compound & case & theory & remark & log10 of the defect diffusion coefficient in cm²/s at 100 °C, with the Fermi level at the CBM and trapping at charge -1 & log10 of the defect diffusion coefficient in cm²/s at 200 °C, with the Fermi level at the CBM and trapping at charge -1 & log10 of the defect diffusion coefficient in cm²/s at 300 °C, with the Fermi level at the CBM and trapping at charge -1 & log10 of the defect diffusion coefficient in cm²/s at 400 °C, with the Fermi level at the CBM and trapping at charge -1 \\
\hline
H_i in low-density a-InGaZnO4 (ρ = 5.24 g/cm³) & 168-atom sample no. 5 & r2SCAN + transition-state theory & a learned potential made the glass; the activation energy is too high, to judge by measurements & -14.7 & -11.9 & -10.2 & -9.0 \\